DFT results

crystal	space group	case	method	remark	Ea for diffusion at constant cv [eV]
WC	P-6m2	Au migration by the vacancy mechanism, on C's site, paired with a vacancy of C	r2SCAN	this method missed its lab check; an upper bound	3.30
divanadium nitride	#162	Be diffusing by the vacancy mechanism, substituting for V, as a complex with a vacant V site	RPBE on r2SCAN geometries	the same calculation in r2SCAN missed its lab check; a structure wasn't relaxed in its final electronic state	2.12
nickel monosilicide	#62	Sb diffusing by the vacancy mechanism, substitutional on the Si site, paired with a Si vacancy, b < a < c setting	PBEsol on r2SCAN geometries	the same calculation in r2SCAN missed its lab check; an upper bound	1.10
Ti2AlN	P63/mmc	Li migration by the vacancy mechanism, on Al's site, paired with a vacancy of Al	RPBE on r2SCAN geometries	the same calculation in r2SCAN missed its lab check	0.81
trinickel silicide	#221	Ge diffusing by the vacancy mechanism, initial configuration Ge on Ni site plus V(Ni), ground-state pair has Ge shifted to the Si site	PBEsol on r2SCAN geometries	the same calculation in r2SCAN missed its lab check; an upper bound	0.79
pentatitanium trisilicide	#193	Ga diffusing by the vacancy mechanism, on the Ti sublattice, in a pair with one Ti vacancy	PBEsol on r2SCAN geometries	the same calculation in r2SCAN missed its lab check; an upper bound	2.23
titanium disilicide	#63	Ge diffusing by the vacancy mechanism, on the Si site, paired with a V_Si, axes a < c < b	PBEsol on r2SCAN geometries	the same calculation in r2SCAN missed its lab check	0.65
MoC	P-6m2	Na migration by the vacancy mechanism, on Mo's site, paired with a vacancy of Mo	r2SCAN	this method missed its lab check	2.33
Ni2Al3	P-3m1	La migration by the vacancy mechanism, on Al's site, paired with a vacancy of Al	r2SCAN	this method missed its lab check	-0.22
RhSi	Pnma	Cd migration by the vacancy mechanism, on Si's site, paired with a vacancy of Si, axes b < a < c	optB86b-vdW on r2SCAN geometries	the same calculation in r2SCAN missed its lab check	0.69
ruthenium aluminide	#221	vanadium diffusing by the vacancy mechanism, initial configuration V on Ru site plus V(Ru), ground-state pair has V shifted to the Al site	r2SCAN	this method missed its lab check; an upper bound	1.47
NbSi2	P6222	Y migration by the vacancy mechanism, on Nb's site, paired with a vacancy of Nb	optB86b-vdW on r2SCAN geometries	the same calculation in r2SCAN missed its lab check; an upper bound	4.34
Ti2CN	#141	Fe diffusing by the vacancy mechanism, ordered compound, not a random alloy, X_Ti–V_Ti pair (X = migrating atom)	r2SCAN	this method missed its lab check	3.74
zirconium disilicide	#63	Cr diffusing by the vacancy mechanism, on Zr's site, paired with a Zr vacancy, axes c < a < b	PBEsol on r2SCAN geometries	the same calculation in r2SCAN missed its lab check; may not be converged with the cell's size; an upper bound	4.06
NbC	Fm-3m	Ca migration by the vacancy mechanism, on Nb's site, paired with a vacancy of Nb	r2SCAN	this method missed its lab check	4.96
Sc-Al compound ScAl	#221	K diffusing by the vacancy mechanism, on the Al sublattice, in a pair with one Al vacancy	RPBE on r2SCAN geometries	the same calculation in r2SCAN missed its lab check; the whole cell distorts, so it may depend on the cell's size	2.07
Os-Al compound OsAl	#221	Co diffusing by the vacancy mechanism, on the Os sublattice, in a pair with one Os vacancy	optB86b-vdW on r2SCAN geometries	the same calculation in r2SCAN missed its lab check; an upper bound	2.78
hafnium carbide	#225	Si diffusing by the vacancy mechanism, on the C sublattice, in a pair with one C vacancy	RPBE on r2SCAN geometries	the same calculation in r2SCAN missed its lab check	2.68
titanium silicon carbide	#194	Ga diffusing by the vacancy mechanism, on the Si sublattice, in a pair with one Si vacancy	RPBE on r2SCAN geometries	the same calculation in r2SCAN missed its lab check	0.87
titanium carbide	#225	Ge diffusing by the vacancy mechanism, on the C sublattice, in a pair with one C vacancy	RPBE on r2SCAN geometries	the same calculation in r2SCAN missed its lab check	2.24
molybdenum phosphide	#187	K diffusing by the vacancy mechanism, on the Mo sublattice, in a pair with one Mo vacancy	optB86b-vdW on r2SCAN geometries	the same calculation in r2SCAN missed its lab check; a structure wasn't relaxed in its final electronic state; an upper bound	3.49
Ru-Ti compound RuTi	#221	Cr diffusing by the vacancy mechanism, on the Ru sublattice, in a pair with one Ru vacancy	r2SCAN	this method missed its lab check; an upper bound	4.27
AuAl2	Fm-3m	Fe migration by the vacancy mechanism, on Al's site, paired with a vacancy of Al	PBEsol on r2SCAN geometries	the same calculation in r2SCAN missed its lab check; a lower path may be missing	0.82
tantalum diboride	#191	Mo diffusing by the vacancy mechanism, on the Ta sublattice, in a pair with one Ta vacancy	PBEsol on r2SCAN geometries	the same calculation in r2SCAN missed its lab check	5.84
ditantalum nitride	#162	Fe diffusing by the vacancy mechanism, on the Ta sublattice, in a pair with one Ta vacancy	optB86b-vdW on r2SCAN geometries	the same calculation in r2SCAN missed its lab check	2.70
W2C	P-31m	Hf migration by the vacancy mechanism, on W's site, paired with a vacancy of W	PBEsol on r2SCAN geometries	the same calculation in r2SCAN missed its lab check	3.10
CuAl2	I4/mcm	Cd migration by the vacancy mechanism, on Al's site, paired with a vacancy of Al	r2SCAN	this method missed its lab check; an upper bound	0.49
niobium trialuminide	#139	Ti diffusing by the vacancy mechanism, on the Al sublattice, in a pair with one Al vacancy	RPBE on r2SCAN geometries	the same calculation in r2SCAN missed its lab check; an upper bound	1.04
hafnium nitride	#225	K diffusing by the vacancy mechanism, on the Hf sublattice, in a pair with one Hf vacancy	r2SCAN	this method missed its lab check	4.44
niobium nitride	#187	Zn diffusing by the vacancy mechanism, on the N sublattice, in a pair with one N vacancy	r2SCAN	this method missed its lab check	2.50
tantalum nitride	#189	Os diffusing by the vacancy mechanism, on the Ta sublattice, in a pair with one Ta vacancy	r2SCAN	this method missed its lab check; may not be converged with the cell's size	3.34
nickel monoaluminide	#221	Cr diffusing by the vacancy mechanism, on the Al sublattice, in a pair with one Al vacancy	optB86b-vdW on r2SCAN geometries	the same calculation in r2SCAN missed its lab check	2.15